When an N atom (bonded to 2 N) of intact adsorbed benzotriazole on amorphous Al2O3 with a surface OH density of 7.2 nm⁻² (adsorbed at a surface density of 0.90 × 10¹⁴ per cm²) is calculated with r2SCAN+rVV10 (remark: one small patch, and a learned potential made the glass; the surface is metastable, as it has a lower form), the shortest N–N bond length is 1.31 Å, the d_max(N–N) is 1.32 Å and the height relative to the topmost heavy atom of the surface before adsorption is -0.3 Å. When an N atom (in C6H4N3; bonded to 2 N, and to Zr of the surface) of reacted benzotriazole (split into C6H4N3 (on Zr) and H (on O)) on (-111)-oriented monoclinic ZrO2 after surface hydroxylation (4.5 × 10¹⁴ OH/cm² in bridging sites) (adsorbed at a surface density of 0.75 × 10¹⁴ per cm²) is calculated with r2SCAN+rVV10 (remark: other products may be lower), the shortest N–N bond length is 1.32 Å, the d_max(N–N) is 1.34 Å, the d(N–Zr_surf) is 2.41 Å and the height relative to the topmost heavy atom of the surface before adsorption is 0.5 Å.